Calculations on one Ne atom in non-crystalline MgAl$_{2}$O$_{4}$ (most favorable site in one cell, center to nearest glass atom 2.46 Å before insertion, shortest contact after insertion 2.58 Å for Ne–O, no thermal motion) with r2SCAN+rVV10 (remark: a learned potential made the glass) yield a Bader charge of Ne of -0.06 e, a largest displacement of an atom of the glass of 0.15 Å and a strain energy of the glass of 0.05 eV.
With rev-vdW-DF2, we obtain for Cl/NbSi$_{2}$(10$\bar{1}$2) (adatom, Si-terminated surface, preadsorbed Br at 6.5 nm⁻²) (1.53 nm² surface supercell) (remark: the surface itself rearranges) a net Bader charge on the adsorbate of -0.72 e, a work function change on adsorption of 0.16 eV and a highest harmonic wavenumber of the adsorbate of 297 cm-1.
With PBEsol on r2SCAN geometries, we obtain for vacancy-mediated chromium diffusion in Ta$_{2}$C (P$\bar{3}$m1, no. 164) (substitutional on the Ta site, paired with V_Ta) a magnetic moment of Cr (at the transition state) of 0 μB.
Calculations on the reaction Pb(NH3)* + NH3(g) → Pb(NH3)2* at a top Pb atom (originally bonded to 7 F) on β-PbF2(111) (1.35 nm² cell) with ωB97M-V//r2SCAN+rVV10 (remark: not checked against measurements; a state may be metastable) yield a reaction energy of the ligand's uptake of -0.31 eV.
With r²SCAN, we obtain for CuI (F$\bar{4}$3m, no. 216) (sheared along [1$\bar{1}$0] on (111), cell otherwise free to relax) a true shear stress (at 1.4% shear strain) of 0.17 GPa, a true shear stress (at 3.5% shear strain) of 0.40 GPa, a true shear stress (at 7% shear strain) of 0.79 GPa, a true shear stress (at 10.5% shear strain) of 1.16 GPa, a true shear stress (at 14% shear strain) of 1.50 GPa and a true shear stress (at 17.5% shear strain) of 1.80 GPa.
With r²SCAN, we obtain for an In atom (bonded to 5 O at 2.08 to 2.22 Å) in a-In–Ga–Zn–O with cation ratio In:Ga:Zn = 3:1:1 (quenched sample no. 5, free of defects) (remark: such values missed their lab check, which had only other elements; a learned potential made the glass) a quadrupole coupling C_Q of ¹¹⁵In of 366 MHz and a field-gradient asymmetry η of 0.44.
With r2SCAN ΔSCF, we obtain for an O atom (of a hydroxyl; neighbours Ga at 1.90 Å (which has 4 O), Zn at 1.97 Å (4 O); H at 1.032 Å; 1.03 Å from the defect) at interstitial H (charge +1; as a hydroxyl; nearest metals Ga at 2.3 Å, Zn at 2.3 Å, Ga at 2.7 Å, Ga at 3.0 Å and Ga at 3.6 Å) in amorphous Ga-Zn mixed oxide with a molar Ga-to-Zn ratio of 5:1 (remark: a learned potential made the glass; without the cell's charged background, about 0.2 eV higher per unit of positive charge) a core-level O 1s binding-energy shift (relative to its element's mean in the defect-free film) of 0.62 eV.
Calculations on GaH(C$_{2}$H$_{5}$)$_{2}$ + SiH$_{4}$ → GaH$_{2}$(C$_{2}$H$_{5}$) + SiH$_{3}$CH$_{2}$CH$_{3}$ (gas-phase ligand exchange) with r2SCAN-D4//ωB97X-D3(BJ) (remark: not checked against measurements) yield an activation enthalpy at 298 K (from separated reactants, singlet path) of 92.8 kJ/mol.
Calculations on a nearest-neighbor v$_\text{Ga}$–Si$_\text{As}$ pair in GaAs (charge -1, spin 1/2, about Cs symmetry, nucleus: Ga with 4 As at 2.45 to 2.48 Å, 6.04 Å from the atom with the most spin, mean of 2 alike) with PBEsol on HSE06 geometries (remark: this charge is never the stable one; not a gapped ground state in this method; the isotropic part lacks core polarization) yield an isotropic ⁶⁹Ga hyperfine coupling a of 40.2 MHz and an axial ⁶⁹Ga hyperfine coupling b (A∥ = a + 2b) of 2.66 MHz.
Calculations on a La$_\text{Zr}$ center in zircon (ZrSiO$_{4}$) (charge +1, spin 1, about C1 symmetry, nucleus: O with 1 Si at 1.66 Å and 2 Zr at 2.20 to 2.30 Å, 2.26 Å from the atom with the most spin) with DD-PBE0 on HSE06 geometries (remark: the defect's images may have set the spin's place; the sign means little, as η is near 1) yield a quadrupole coupling eQVzz/h of ¹⁷O of 4.18 MHz.
With r²SCAN, we obtain for an In atom (with a share of the trapped electrons; neighbours O at 2.16, 2.25, 2.25 and 2.27 Å; nearest metal In at 2.86 Å; 1.89 Å from the defect) at an O vacancy holding one H (charge -1; as H on metal; the missing O was bonded to 3 In and 1 Ga; nearest metals In at 1.9 Å, Ga at 2.1 Å, In at 2.1 Å, In at 2.6 Å and In at 3.3 Å) in amorphous In-Ga mixed oxide with a molar In-to-Ga ratio of 2:1 (remark: such values missed their lab check, which had only other elements; a learned potential made the glass; the structure isn't a minimum in HSE06; it may ionize in a larger cell; metals trap two of the electrons, and in HSE06 such forms are almost never as stable as charge +1) a quadrupole coupling C_Q of ¹¹⁵In of 147 MHz and a field-gradient asymmetry η of 0.59.
Calculations on the Sb_2 cluster on H-terminated 4H-SiC(0001) (one H per top-layer Si atom) (most stable flat-lying geometry) with r2SCAN+rVV10 yield a shortest Sb-Sb distance within the cluster of 2.48 Å, a shortest distance to a surface H atom of 3.23 Å, a net Bader charge on the cluster of 0.03 e, a net Hirshfeld spin moment on the cluster of 0.0 μB and an adhesion energy against the free cluster frozen in this shape (positive if bound) of 0.22 eV.
Calculations on the first transition state in the aqueous cleavage of the Si-N bond of SiF2-NH in the ring SiF2NH(SiH2NH) (a cluster model of silicon nitride) by OH⁻ (3 further explicit waters, etchant at 1 mol/L, associative path; at this point: Si-O forms and H transfer) with B3LYP-D4/C-PCM yield a Si-N distance (bond to the leaving group) of 1.704 Å, a magnitude of the imaginary frequency of 51 cm-1, a Si-O distance (forming bond) of 3.086 Å and an angle between the forming bond and the bond to the leaving group of 169 degrees.
With rev-vdW-DF2//r2SCAN+rVV10, we obtain for the etch step (*O)2SiF(OH) + HF(g) + HF(g) → (*O)SiF2(OH) + *OH + HF(g) (HF breaking the Si-O back bond, with a second HF as the proton's relay) on hydroxylated (0001) surface of α-quartz SiO$_{2}$ with 9.7 geminal silanol groups nm⁻² (surface unit cell of 1.44 nm²) (remark: r2SCAN+rVV10 missed its lab check on barriers; a higher saddle may lie on the way; the saddle may be that of another motion) a transition-state energy (relative to the separated reactants) of 0.63 eV.
Calculations on a rutile cell of 16 TiO$_{2}$ formula units with 1 Ti replaced with B and 1 H inserted interstitially (most stable configuration found, cell and ions fully relaxed, P1 symmetry, ideal rutile axes (a ≤ b)) with PBEsol (remark: the same calculation in PBEsol on the r2SCAN+rVV10 structure missed its lab check; the rutile cell can't hold a distortion that may lower it) yield an optical permittivity along a of 6.74, an optical permittivity along b of 6.80 and an optical permittivity along c of 8.00.
Calculations on a surface In atom (bonded to 5 O; 1.3 Å below the adsorbate-free surface's top heavy atom) beside the adsorbed product of the step O-H* + ZrCp(NMe2)3 → O-Zr(C5H5)(NMe2)2* + HNMe2 on hydroxylated bixbyite In2O3(111), with 3.4 bridging OH per nm² (coverage 0.56 per nm²) with HSE06 ΔSCF on r2SCAN+rVV10 geometries (remark: its lab check passed, but had no case like this; the product may have lower forms) yield a core-level In 3d5/2 binding-energy shift (relative to the substrate's own line) of 0.21 eV.